First-principles data

Formula	Space group	Theory	Result
La₆SnSb₂Te₃	C2/m	r2SCAN+rVV10	ρλ product along the least favorable axis 31.0 ×10⁻¹⁶ Ω m²
RbFeInCl₆	C2	r2SCAN+U+rVV10	site-averaged Fe spin moment (incl. induced contributions) 4 Bohr magnetons
La5ScAg6	Immm	r2SCAN	closest Sc–Ag contact distance 2.96 angstrom; closest La–Ag contact distance 3.15 angstrom
La₂Ni₃Si₂	C2/m	r2SCAN	unscreened intraband plasma energy 3.76 eV; smallest principal Drude plasma energy ħω_p 2.77 eV; energy of the lowest-lying plasmon 14.23 eV; −ε1/ε2 at 633 nm 0.08; solar absorptivity of the opaque material 42 %; luminous transmittance T_lum for a 10 nm thin film 25 %